Calculated properties

TM gives a neutral Hf antisite on the Ag site (site 2 of 2) in CsRbAg2HfSe4 (P2) (36-atom supercell) a net spin magnetization integrated over the cell of 0.986 Bohr magnetons and a maximum atom-resolved spin moment of 0.262 Bohr magnetons.